[DFT (PBE)] MnP-type VAs [Pnma], (100) surface, 11.7 Å film: density of states within about 0.2 eV of the Fermi level = 0.825 states/eV per atom
[RPBE] TiRhCoAl [P4mm, tetragonal]: density of states within about 0.4 eV of the Fermi level = 0.694 states/eV per atom
[DFT (PBE)] In2Ga4PAs5 [Pm, monoclinic]: volume = 25 Å³/atom
[TPSS] GeSb2Se2Te2 [R-3m, rhombohedral]: density of states within about 0.4 eV of the Fermi level = 0.312 states/eV per atom
[DFT (PBEsol)] TaNbMoP3 [R3, rhombohedral], As-for-P substitution, on 1 of 12 sublattice sites: lattice constant a = 5.662 Å, lattice constant c = 9.838 Å, mean distance from the doped site to its 6 nearest neighbours = 2.544 Å, change in volume per atom = 0.905 %
[rVV10] GeSb2Se4 [R3m, rhombohedral], neutral Se monovacancy (site 2 of 4), 28-atom supercell: mean outward shift of the defect site's first shell of neighbours = -0.091 Å, largest shift of a host atom = 0.141 Å
[GLLB-SC] MgCdHgTe3 [Imm2]: mean electron mass = 0.10 m_e
[DFT (PBE)] zincblende GaN, O-for-N substitution, on 1 of 16 sublattice sites (remark: doubtful): substitution energy = -1.1 eV